- (100) Al6AsSb5 surface (space group C2), 12.9 Å film: TPSS (remark: doubtful: it includes the strain energy of another functional's geometry) surface energy 0.55 J/m²
- (010) Al2Te3 surface (space group Cc), 19.0 Å film: MGGAC ionization potential 5.68 eV
- Ga3Al2As3Sb2 (space group Cm): r2SCAN+rVV10 hole mass (harmonic mean over directions) 0.161 m_e
- V7Ru (space group Im-3m): PBEsol density of states within about 0.4 eV of the Fermi level 1.281 states/eV per atom
- (10-10) MgSc2Hf surface (space group R-3m), 3.7 Å film: r2SCAN+SOC (remark: doubtful: it includes the strain energy of another functional's geometry) surface energy 1.30 J/m²
- Mn2PtAl3 (space group P4/mmm): PET-OMat-S (machine-learned potential) volume 13.2 Å³ per atom
- Pb3Hf2TiO9 (space group P3m1), vanadium incorporated on the Hf sublattice (site 1 of 2), 1 in 4: TM net spin moment of the cell 1 μB, largest spin moment on one atom 0.918 μB
- D019 Ti3In (space group P63/mmc), Ga(In) center, 1 in 6: r²SCAN density of states within about 0.4 eV of the Fermi level 1.101 states/eV per atom
- La2Pd4P3 (space group I-4m2): mBEEF (remark: doubtful: it includes the strain energy of another functional's geometry) energy of formation -1.17 eV per atom
- Zr2InAl (space group I-4m2): BLYP (remark: doubtful: it includes the strain energy of another functional's geometry) energy of formation -0.27 eV per atom
- Y2Pt9Ag (space group P4/mmm), neutral V(Pt) center (site 4 of 4), 24-atom cell: HISS density of states within about 0.4 eV of the Fermi level 0.558 states/eV per atom
- (101) Sc2Sb surface (space group P4/nmm), 7.3 Å film: HSE06 (remark: doubtful: it includes the strain energy of another functional's geometry) surface energy 1.47 J/m²
- ScZrSi (space group P4/nmm), neutral Zr(Sc) center, 24-atom cell, from the pure elements: r²SCAN defect formation energy 0.11 eV
- (11-20) Nb2V2CN3 surface (space group P3m1), 5.8 Å film: PBEsol density of states within about 0.2 eV of the Fermi level 0.679 states/eV per atom, spin polarisation near the Fermi level 24.89 %, largest spin moment on one atom 0.602 μB
- YB4 (space group P4/mbm): BEEF-vdW density of states within about 0.4 eV of the Fermi level 0.118 states/eV per atom
- (10-10) ScIrSn surface (space group P-62m), 6.5 Å film: r2SCAN+D3(BJ) work function 3.92 eV